Calculated properties

1. a-Si₃N₄ with an areal density of 4.3 per nm² for NH₂ and 4.3 per nm² for NH, tricarbonyl(trimethylenemethane)ruthenium adsorbed on a full inhibitor layer of butanoic acid (bound by nPrCOOH + NH2* → C4H7O2* + NH3; 4.3 per nm²), 1.16 nm² cell: ωB97M-V//r²SCAN+rVV10 (remark: not checked against measurements; one patch of a glass that a learned potential made; the slab has a lower form) molecular adsorption energy (negative if bound) -0.62 eV